DFT results

Q: What does DFT (LDA) give for a Sb_S center in Cu3AsS4 in P-43m (substituted fraction x = 1/16) (remark: doubtful: it includes the strain energy of another functional's geometry)?
A: The ΔE_sub is 1.54 eV.

Task: estimate the r2SCAN+D3(BJ)-ATM result for a Ta_Zr center in ZrTiSe4 in P2/m (substituted fraction x = 1/4).
Answer: ΔE_sub 1.90 eV

Q: What does DFT-HSE06 give for a B_Si center in CdSiAs2 in P-4m2 (substituted fraction x = 1/8)?
A: The ΔE_sub is 1.47 eV.

Task: estimate the DFT-HSE06 result for a Pt_Ag center in Ca4AuAg2 in R-3m (substituted fraction x = 1/8).
Answer: ΔE_sub -1.67 eV

Q: What does DFT-r2SCAN give for a Sb_P center (site 3 of 3) in La2Ni4GeP3 in Cmm2 (substituted fraction x = 1/9)?
A: The ΔE_sub is 0.85 eV.

Task: estimate the AM05 result for a Sr_La center (7-fold site) in monoclinic La2SiO5 (substituted fraction x = 1/8) (remark: doubtful: it includes the strain energy of another functional's geometry).
Answer: ΔE_sub 3.87 eV

Task: estimate the DFT-HSE06 result for a Ge_P center in NaInP in C2/m (substituted fraction x = 1/12).
Answer: ΔE_sub 1.37 eV

Q: What does SevenNet-0 (machine-learned potential) give for a Br_Te center (site 1 of 2) in Pb5SSe2Te2 in Fmm2 (substituted fraction x = 1/6)?
A: The ΔE_sub is -0.77 eV.